DFT results

Compound & Space group & System & Functional & Remark & Result & measured \\
\hline
HgZnSeTe & P3m1 & - & DFT (PBE) & - & mass per unit volume 6.543 g cm⁻³; average nearest-neighbor distance ⟨d_NN⟩ 2.590 Å; lattice parameter a 4.388 Å; unit-cell parameter c 7.191 Å; avg. NN distance at the Hg site (4 neighbors) 2.750 Å & - \\
InAlPAs & P3m1 & - & DFT (PBEsol) & - & mass per unit volume 4.266 g cm⁻³; average nearest-neighbor distance ⟨d_NN⟩ 2.436 Å; lattice parameter a 4.078 Å; unit-cell parameter c 6.695 Å; avg. NN distance at the Al site (4 neighbors) 2.454 Å & - \\
TaMnNiAl & F-43m & - & DFT-LDA & - & mass per unit volume 10.57 g cm⁻³; average nearest-neighbor distance ⟨d_NN⟩ 2.541 Å; lattice parameter a 5.868 Å; avg. NN distance at the Ni site (8 neighbors) 2.541 Å & - \\
CoNi₃Si₈ & Pm3̄m & (110) in-plane biaxial strain of +0.8% & DFT (PBEsol) & - & mass per unit volume 4.917 g cm⁻³; average nearest-neighbor distance ⟨d_NN⟩ 2.314 Å; shortest bond length from Co to its first coordination sphere 2.304 Å; longest Co–X distance (X = first-shell neighbor) 2.315 Å; out-of-plane strain normal to (110) -0.553 % & - \\
Ir₂Ni & P3̄m1 & - & r2SCAN meta-GGA & - & mass per unit volume 18.57 g cm⁻³; average nearest-neighbor distance ⟨d_NN⟩ 2.570 Å; lattice parameter a 2.686 Å; unit-cell parameter c 6.341 Å; avg. NN distance at the Ir site (12 neighbors) 2.667 Å & - \\
ScBN₂ & R3̄m & - & DFT (PBEsol) & - & mass per unit volume 4.221 g cm⁻³; average nearest-neighbor distance ⟨d_NN⟩ 1.970 Å; lattice parameter a 2.885 Å; unit-cell parameter c 13.72 Å; avg. NN distance at the B site (6 neighbors) 1.913 Å & - \\
Hf₃Nb₂N₅ & R3̄m & - & DFT (PBE) & - & mass per unit volume 11.62 g cm⁻³; average nearest-neighbor distance ⟨d_NN⟩ 2.239 Å; lattice parameter a 3.170 Å; unit-cell parameter c 38.97 Å; avg. NN distance at the Hf site (6 neighbors) 2.250 Å & - \\
HfSi₄Ge₅ & Cm & - & DFT (PBEsol) & - & mass per unit volume 4.849 g cm⁻³; average nearest-neighbor distance ⟨d_NN⟩ 2.417 Å; lattice parameter a 6.821 Å; unit-cell edge length b 3.938 Å; unit-cell parameter c 16.83 Å; β (conventional cell) 97.67 degrees & - \\
Ge₃Sn₃C₂ & R3m & - & DFT (PBE) & - & mass per unit volume 6.031 g cm⁻³; average nearest-neighbor distance ⟨d_NN⟩ 2.276 Å; lattice parameter a 3.465 Å; unit-cell parameter c 47.49 Å; avg. NN distance at the Sn site (4 neighbors) 3.001 Å & - \\
TaCo & Pm3̄m & - & DFT (PBEsol) & not the ground state & mass per unit volume 14.12 g cm⁻³; average nearest-neighbor distance ⟨d_NN⟩ 2.636 Å; lattice parameter a 3.044 Å; avg. NN distance at the Co site (8 neighbors) 2.636 Å & - \\
In₅AlN₆ & P4̄m2 & - & DFT (PBEsol) & - & mass per unit volume 6.515 g cm⁻³; average nearest-neighbor distance ⟨d_NN⟩ 2.100 Å; lattice parameter a 3.449 Å; unit-cell parameter c 14.68 Å; avg. NN distance at the N site (4 neighbors) 2.118 Å & - \\
GeIn₂S₂Te₂ & R3m & - & rev-vdW-DF2 & - & mass per unit volume 5.743 g cm⁻³; average nearest-neighbor distance ⟨d_NN⟩ 2.704 Å; lattice parameter a 3.752 Å; unit-cell parameter c 44.21 Å; avg. NN distance at the In site (6 neighbors) 2.967 Å & - \\
A15 V₃Ga & - & - & DFT (PBEsol) & - & mass per unit volume 7.016 g cm⁻³; average nearest-neighbor distance ⟨d_NN⟩ 2.431 Å; lattice parameter a 4.723 Å; avg. NN distance at the V site (14 neighbors) 2.744 Å & density = 6.64 g/cm³ (x-ray lattice parameters), a = 4.815 Å (Cr3Si type (A15)) \\
Mo₂S₃Se & Pmn2₁ & - & PBE+D3(BJ) & - & mass per unit volume 5.679 g cm⁻³; average nearest-neighbor distance ⟨d_NN⟩ 2.419 Å; lattice parameter a 3.179 Å; unit-cell edge length b 12.28 Å; unit-cell parameter c 5.500 Å & - \\
Ga₄TeSe₃ & P3̄m1 & ordered P3̄m1 structure with 0% unlike-atom pairs & r2SCAN+D3(BJ) & - & mass per unit volume 5.150 g cm⁻³; average nearest-neighbor distance ⟨d_NN⟩ 2.470 Å; lattice parameter a 3.837 Å; unit-cell parameter c 32.55 Å & - \\
Al₃AsSb₂ & P3m1 & - & DFT (PBEsol) & - & mass per unit volume 4.072 g cm⁻³; average nearest-neighbor distance ⟨d_NN⟩ 2.564 Å; lattice parameter a 4.248 Å; unit-cell parameter c 10.42 Å; avg. NN distance at the Al site (4 neighbors) 2.604 Å & - \\
InBi & Fm3̄m & - & DFT (PBEsol) & - & mass per unit volume 9.002 g cm⁻³; average nearest-neighbor distance ⟨d_NN⟩ 3.102 Å; lattice parameter a 6.205 Å; avg. NN distance at the Bi site (6 neighbors) 3.102 Å & - \\
AuSbTe₂O₈ & P2 & - & DFT (PBEsol) & - & mass per unit volume 6.510 g cm⁻³; average nearest-neighbor distance ⟨d_NN⟩ 1.963 Å; lattice parameter a 5.206 Å; unit-cell edge length b 6.569 Å; unit-cell parameter c 5.382 Å; β (conventional cell) 103.4 degrees & - \\
ZrNbCN & P3m1 & - & DFT (PBE) & - & mass per unit volume 7.429 g cm⁻³; average nearest-neighbor distance ⟨d_NN⟩ 2.249 Å; lattice parameter a 3.149 Å; unit-cell parameter c 5.469 Å; avg. NN distance at the Zr site (6 neighbors) 2.309 Å & - \\
In & I4/mmm & - & DFT (PBE) & - & mass per unit volume 6.945 g cm⁻³; average nearest-neighbor distance ⟨d_NN⟩ 3.354 Å & density = 7.3 g/cm³ (face-centred tetragonal, 293 K) \\
ZrWMoC₂ & R3m & - & DFT (PBE) & - & mass per unit volume 10.12 g cm⁻³; average nearest-neighbor distance ⟨d_NN⟩ 2.162 Å; lattice parameter a 3.181 Å; unit-cell parameter c 22.19 Å; avg. NN distance at the Zr site (3 neighbors) 2.265 Å & - \\
SiGe & R3̄m & - & r2SCAN meta-GGA & - & mass per unit volume 3.910 g cm⁻³; average nearest-neighbor distance ⟨d_NN⟩ 2.394 Å; lattice parameter a 3.925 Å; unit-cell parameter c 19.23 Å; avg. NN distance at the Ge site (4 neighbors) 2.418 Å & - \\
Ta₂Se₅ & C2/m & - & r2SCAN meta-GGA & - & mass per unit volume 5.216 g cm⁻³; average nearest-neighbor distance ⟨d_NN⟩ 2.415 Å; lattice parameter a 10.13 Å; unit-cell edge length b 8.721 Å; unit-cell parameter c 6.880 Å; β (conventional cell) 127.6 degrees & - \\
Janus PtSSe & P3m1 & - & PBE+D3(BJ) & - & mass per unit volume 9.203 g cm⁻³; average nearest-neighbor distance ⟨d_NN⟩ 2.452 Å; lattice parameter a 3.678 Å; unit-cell parameter c 4.714 Å; avg. NN distance at the Pt site (6 neighbors) 2.463 Å & - \\